DFT results

The (100) surface of ScB4 (P4/mbm) (13.8 Å film) was studied in HSE, where its calculated band gap equals 0.00 eV.
Within SevenNet-0 (machine-learned potential), triclinic Ir2RhSn4 (P1, #1) is found to have a volume per atom of 20.5 Å^3/atom.
A substitutional niobium impurity at the tantalum site (Nb_Ta) in tetragonal Ba3Ta2O7 (I4/mmm, #139) (25% Nb) was studied in GGA-PBEsol, where its electronic DOS in a window of about ±0.4 eV centered on the Fermi energy equals 0.245 states/eV per atom.
Within HSE, a (100) slab of orthorhombic Cs2Sb (Pnma, #62) (16.0 Å film) (remark: doubtful: it includes the strain energy of another functional's geometry) is found to have a surface energy γ of 0.16 J m⁻².